Simulation summary

formula; space group; case; theory; E_f [eV]
Ag3BiTe4; C2/m, No. 12; neutral point defect V_Te, under tellurium-rich conditions; r2SCAN+rVV10; 1.12
In3KPt2; C2/m, No. 12; neutral point defect V_In, under indium-rich conditions; DFT (r2SCAN); 1.11
copper metaborate; I-42d, No. 122; neutral point defect V_O, under oxygen-rich conditions; r2SCAN+U; 4.18
AlCuMg30O32; P4/mmm, No. 123; neutral point defect V_O, under oxygen-rich conditions; DFT (r2SCAN); 5.82
TiTaRu2; Fm-3m; neutral Ta vacancy, Ta-rich; DFT (r2SCAN); 1.00
TiV2N; P4/nmm; neutral N vacancy, N-rich; DFT (r2SCAN); 3.89
NaSe6Sn3; C2/m, No. 12; neutral point defect V_Se, under selenium-rich conditions; DFT (r2SCAN); 1.16
N4Nb2Sm; Pnma, No. 62; neutral point defect V_N, under nitrogen-rich conditions; DFT (r2SCAN); 2.48
Ge4O9Ra; P321, No. 150; neutral point defect V_O, under oxygen-rich conditions; DFT (r2SCAN); 3.73
Ag2In2S3Se; C2, No. 5; neutral point defect V_Ag, under silver-rich conditions; r2SCAN+rVV10; 0.91
lithium thiogermanate; Pnma, No. 62; neutral point defect V_S, under sulfur-rich conditions; r2SCAN+rVV10; 2.19
BeAl2SiN4; I-42m; neutral Si vacancy, Si-rich; DFT (r2SCAN); 10.74
InAsTe3; R3m; neutral As vacancy, As-rich; r2SCAN+rVV10; 0.89
AgBaGdTe3; Cmcm, No. 63; neutral point defect V_Gd, under gadolinium-rich conditions; DFT (r2SCAN); 6.15
As4Rb2Zn5; Cmcm, No. 63; neutral point defect V_Zn, under zinc-rich conditions; DFT (r2SCAN); 1.34
MnNa3O4; Pmn2_1, No. 31; neutral point defect V_Mn, under manganese-rich conditions; r2SCAN+U; 8.50
tetragonal CoLa2O4; I4/mmm, No. 139; neutral point defect V_O, under oxygen-rich conditions; DFT (r2SCAN); 4.68
Se4SiZn2; I-42m, No. 121; neutral point defect V_Se, under selenium-rich conditions; DFT (r2SCAN); 2.82
Bi25O40V; C2, No. 5; neutral point defect v_Bi, under bismuth-rich conditions; DFT (r2SCAN); 3.39
GeSe4Sr2; Ama2, No. 40; neutral point defect V_Se, under selenium-rich conditions; r2SCAN+rVV10; 1.83
N6ScTi4; Cmcm, No. 63; neutral point defect V_N, under nitrogen-rich conditions; DFT (r2SCAN); 2.79
Rh3Sc; Pm-3m, No. 221; neutral point defect V_Rh, under rhodium-rich conditions; DFT (r2SCAN); 1.92
HgK2SnTe4; I-42m, No. 121; neutral point defect V_Hg, under mercury-rich conditions; r2SCAN+rVV10; 1.96
CdHg2MgS4; I-42m, No. 121; neutral point defect V_Cd, under cadmium-rich conditions; r2SCAN+rVV10; 3.67